First-principles data

* low-cristobalite SiO$_2$(101) carrying 4.9 single (Q³) SiOH groups per 100 Å², reaction O-Al(iBu)2* → O-AlH(iBu)* + Me2C=CH2 (β-hydride elimination; following O-H* + Al(iBu)3 → O-Al(iBu)2* + isobutane; the grafted Al is bonded to one O and one OH of the surface), in-plane supercell area of 1.63 nm²: HSE06-D3(BJ)//r²SCAN+rVV10 with a CCSD(T) cluster correction (remark: not checked against measurements) reaction energy (to the separated products) 2.02 eV, reaction energy (to the adsorbed products, before desorption) 1.29 eV, desorption energy of the gaseous product 0.73 eV
* amorphous InGaZnO$_4$ surface with OH at an areal density of 6.9 nm⁻², Cl atom (in AlCl; bonded to Al; accepting an H bond from O) of the adsorbed product of the step O-H* + O-AlMeCl* → (O)2AlCl* + CH4 (earlier: AlMe2Cl monomer binds at O-H and loses Me as CH4), surface coverage 0.86 nm⁻²: r²SCAN on r²SCAN+rVV10 geometries (remark: one small patch, and a learned potential made the glass; the surface is metastable, as it has a lower form; the product may have lower forms) Bader charge of Cl (ground state) -0.81 e, Bader charge of Cl (with the core hole, counting its charge) 0.02 e, adsorbate's gain of Bader electrons with the core hole (which overstates the charge transfer) 0.17
* the third transition state in the aqueous cleavage of the Si-Ge bond of Si(GeH3)(OH)2-GeH3 (a cluster model of SiGe) by F⁻, 4 further explicit waters, etchant at 1 mol/L, associative path; at this point: H transfer: B3LYP-D4/C-PCM Si-Ge distance (bond to the leaving group) 4.124 Å, magnitude of the imaginary frequency 1360 cm-1
* In$_2$O$_3$ in the amorphous state, In atom (bonded to 6 O; 3.95 Å from the defect) at an O vacancy (charge +2; the missing O was bonded to 3 In; nearest metals In at 2.2 Å, In at 2.3 Å, In at 2.4 Å, In at 3.1 Å and In at 3.2 Å): LAK on r²SCAN geometries (remark: such values missed their lab check, which had only other elements; a learned potential made the glass) quadrupole coupling C_Q of ¹¹⁵In -197 MHz
* ordered Hf$_{0.5}$Zr$_{0.5}$O$_2$ (Pc), O-W pair (O$_\text{i}$–W$_\text{Hf}$), polar orthorhombic phase, Hf and Zr in alternate (001) planes, charge +1, spin 1/2, about C1 symmetry, nucleus: O with 1 W at 1.95 Å, 1 O at 1.97 Å and 2 Zr at 2.31 to 2.53 Å, part of the defect and with the most spin: DFT-HSE06 (remark: this charge is never the stable one) principal ¹⁷O hyperfine value (smallest in size) 46.5 MHz, principal ¹⁷O hyperfine value (middle in size) 48.3 MHz, principal ¹⁷O hyperfine value (largest in size) -248 MHz, core-polarization part of the isotropic ¹⁷O hyperfine coupling 87.4 MHz
* amorphous In-Ga-O with In:Ga = 1:5, In atom (bonded to 6 O; to 5 O without the defect; 2.86 Å from the defect) at interstitial H (charge +1; as a hydroxyl; nearest metals Ga at 2.4 Å, Ga at 2.6 Å, Ga at 2.7 Å, In at 2.8 Å and In at 2.9 Å): HSE06 on r²SCAN geometries (remark: such values missed their lab check, which had only other elements; a learned potential made the glass; the sign means little, as η is near 1) quadrupole coupling C_Q of ¹¹⁵In -177 MHz
* Ag (Fm$\bar{3}$m), sodium impurity atoms dissolved: DFT-r2SCAN (remark: this method missed its lab check on differences between solutes) equilibrium activation energy of diffusion by vacancies, from its most stable site 1.33 eV
* aqueous conversion of [Bi(C10H12N2O8)(H2O)2]⁻ (dodecahedral, singlet, ligand bound by 2 amine N and 4 carboxyl O) to [Bi(C10H12N2O8)]⁻ (octahedral, singlet, ligand bound by 2 amine N and 4 carboxyl O), balanced by liquid water; ligand, in any protonation state: ethylenediaminetetraacetate: LC-ωPBE-D3(BJ)/SMD//B3LYP-D4 with no outer waters (remark: not checked against measurements) standard Gibbs energy change at 25 °C -20.9 kJ/mol